Calculated properties

Experimentally, MoSrO4 (I41/a) has a shear modulus of 33 GPa and a Young's modulus of 87 GPa. r2SCAN gives scheelite-type MoSrO4 a shear modulus of 35.7 GPa and a Young's modulus of 92 GPa.
r2SCAN gives SnCuTi (P63mc, no. 186) a formation energy of -0.24 eV/atom.
r2SCAN+U predicts that FeCuLuCaO5 (Pmmm, no. 47) has a magnetic moment of 0.00 μB/atom.
Measurements on ZnGeP2 (I-42d) find a band gap of 2.2 eV (chalcopyrite, 0 K, direct). DD-RSH-CAM with spin-orbit coupling gives chalcopyrite ZnGeP2 (I-42d, no. 122) a calculated band gap of 1.90 eV.
r2SCAN gives scheelite-type ReKO4 (gap: HSE06, wavelength: 589, thickness: 500) a calculated Kane energy of the transition across the least direct gap of 0.00 eV.
r2SCAN predicts that Na3LiRe4O16 (P-1) has an electronic permittivity by r2SCAN of 2.42.
Measurements on FeF3 (R-3c) find an ordered moment of 4.45 μB (rhombohedral, for Fe, neutron diffraction) and a saturation magnetisation of 0.004 T (300 K). PBE predicts that alpha-FeF3 has a largest atomic moment of 3.82 μB, a magnetisation of 0.00 T and a lead of parallel spins over the best other order of -285 meV per magnetic atom.
r2SCAN gives Ni3Re3B2P (P-62m, no. 189) a magnetic moment of 0.00 μB/atom.
r2SCAN gives Rh2HfIn (Fm-3m) a volume of 16.6 Å³/atom.
r2SCAN gives Pd4RhBaAs3 (Cmcm, no. 63) a magnetic moment of 0.00 μB/atom.
r2SCAN gives Mn4Ni3Mg5O7 (P4/mmm, no. 123) a density of 5.31 g/cm³, an energy above competing phases of 56 meV/atom, a cohesive energy of 4.89 eV/atom and a states at Fermi level of 0.16 per eV per atom.
r2SCAN predicts that Ba2CdB2O6 (C2/m, no. 12) has a volume of 13.7 Å³/atom.